Task: estimate the r2SCAN result for the Ga3Al2As5 (100) surface (I-4m2, No. 119) (thickness t = 4.0 Å).
Answer: ionization potential (IP) 5.65 eV

Q: What does r2SCAN give for a Cr_Y⁰ center in Y2Cr2CSi2 (C2/m, No. 12) (28-atom simulation cell) (remark: doubtful)?
A: The degree of spin polarisation around EF is 11.63 %, the total spin magnetic moment of the cell is 4.264 μB and the largest local spin magnetic moment μ_spin is 3.347 μB.

Q: What does PBEsol give for Zr4CoNi3Ge4 (I-42m, No. 121)?
A: The E_form is -0.80 eV atom⁻¹.

Q: What does PBEsol give for Hf substituting for Y in a sheet of Y2CI2 (1 in 14) (remark: doubtful)?
A: The workfunction is 4.45 eV.

Q: What does MS-B86bl give for the Pd2SnP (100) surface (Pnma, No. 62) (thickness t = 13.8 Å) (remark: doubtful: it includes the strain energy of another functional's geometry)?
A: The surface energy γ is 0.92 J m⁻².

Q: What does PBEsol+D3(BJ) give for AlIn2B3P3Sb3 (P31m, No. 157)?
A: The calculated VBM–CBM gap is 0.38 eV.

Q: What does HSE06 give for the (110) surface of HfPdAgAl (F-43m) (11.4 Å film) (remark: doubtful: it includes the strain energy of another functional's geometry)?
A: The surface energy γ is 1.43 J m⁻².

Q: What does optB86b-vdW give for a V_Nb⁰ center in D022 niobium trialuminide (36-atom cell, Nb-rich growth conditions) (remark: doubtful: it includes the strain energy of another functional's geometry)?
A: The energy of formation is 2.59 eV.

Task: estimate the PBEsol result for the (100) surface of LiSrBi (P4/nmm) (9.6 Å film).
Answer: average distance from each atom to its closest neighbor 2.951 Å, film thickness (nucleus to nucleus) 7.274 Å and shortest interatomic contact 2.733 Å

Q: What does r²SCAN+SOC give for Sr2Ag (C2/m)?
A: The mean density of states in a window of roughly ±0.4 eV centred on EF is 0.802 states/eV per atom.

Q: What does PBEsol give for Rh3Sn (P63/mmc)?
A: The calculated VBM–CBM gap is 0.00 eV.

Q: What does HSE06 give for the ScPtIn2 (001) surface (Cmcm, No. 63) (thickness t = 7.6 Å)?
A: The calculated VBM–CBM gap is 0.00 eV.